Computed values

Crystal; Method; Interface spacing [Å]
Os(0001)/HfO2(001) (tetragonal zirconia structure) interface; r2SCAN+rVV10; 1.89
Pd(111) on Ta3N5(011) (pseudobrookite structure); r2SCAN+rVV10; 1.21
TiN(001)/YTaO4(−111) (M′-fergusonite structure) interface; r2SCAN+rVV10; 1.92
Rh(001)/Y2Si2O7(111) (thortveitite structure) interface; r2SCAN+rVV10; 1.73
Rh(111)/MgWO4(010) (wolframite structure) interface; r2SCAN+rVV10; 2.10
Rh(001)/TiSi(210) (FeB structure) interface; r2SCAN+rVV10; 1.40
Rh(001)/CaWO4(112) (scheelite structure) interface; r2SCAN+rVV10; 1.40
Mo(110)/LiF(110) (rock salt structure) interface; r2SCAN+rVV10; 2.39
Ru(0001)/YF3(001) (β-YF3 structure) interface; r2SCAN+rVV10; 2.17
Au(001)/NaCl(001) (rock salt structure) interface; r2SCAN+rVV10; 2.99
Pt(111) on ZrO2(210) (polar orthorhombic hafnia structure); r2SCAN+rVV10; 2.00
Tl(0001) on WO3(010) (monoclinic tungsten trioxide structure); r2SCAN+rVV10; 1.74